Relaxed structures from a DFT study of the gas-phase abstraction Ni(tmeda)Cl2 + O → Ni(CH3N(CH3)CH2CHN(CH3)CH3)Cl2 + OH; tmeda: tetramethylethylenediamine

They can include metastable forms and fragments. Learned potentials proposed many of the starting structures.

The products' complex (6 C, 2 Cl, 16 H, 2 N, 1 Ni and 1 O atoms, triplet), relaxed in ωB97X-D3(BJ):
28
pbc="F F F"
Ni -0.842 -2.035 -0.043
C 1.156 1.576 -2.676
H 0.774 0.87 -3.429
H 2.203 1.335 -2.463
H 1.071 2.609 -3.04
N 0.35 1.419 -1.465
C -1.061 1.835 -1.561
H -1.695 0.984 -1.235
H -1.267 2.086 -2.608
H -1.23 2.725 -0.938
C 0.809 0.731 -0.478
H 1.859 0.446 -0.53
H -2.939 -1.087 -0.842
C 0.068 0.564 0.814
H 0.549 1.279 1.518
H -0.985 0.834 0.688
N 0.1 -0.794 1.362
C 1.457 -1.27 1.668
H 1.374 -2.282 2.084
H 2.042 -1.35 0.743
H 1.958 -0.601 2.393
C -0.752 -0.846 2.563
H -1.771 -0.543 2.286
H -0.778 -1.884 2.919
H -0.362 -0.184 3.359
Cl -0.631 -4.018 0.945
Cl 0.739 -1.686 -1.676
O -2.195 -0.716 -0.357

The reactants' complex (6 C, 2 Cl, 16 H, 2 N, 1 Ni and 1 O atoms, triplet), relaxed in ωB97X-D3(BJ):
28
pbc="F F F"
Ni -0.444 1.41 0.278
C 2.426 0.788 -0.125
H 2.399 0.628 0.959
H 3.25 0.209 -0.581
H 2.58 1.859 -0.305
N 1.135 0.392 -0.718
C 1.147 0.708 -2.158
H 0.233 0.337 -2.634
H 2.034 0.252 -2.634
H 1.17 1.798 -2.281
C 0.862 -1.041 -0.488
H 1.382 -1.349 0.429
H 1.269 -1.655 -1.31
C -0.633 -1.279 -0.352
H -0.841 -2.343 -0.137
H -1.15 -0.998 -1.278
N -1.19 -0.429 0.728
C -0.74 -0.897 2.057
H -1.183 -0.257 2.829
H 0.348 -0.826 2.152
H -1.062 -1.941 2.211
C -2.669 -0.478 0.711
H -3.056 0.22 1.466
H -3.036 -0.173 -0.273
H -3.007 -1.5 0.952
Cl -1.796 1.636 -1.458
Cl 0.322 3.424 0.077
O 0.252 1.505 1.881
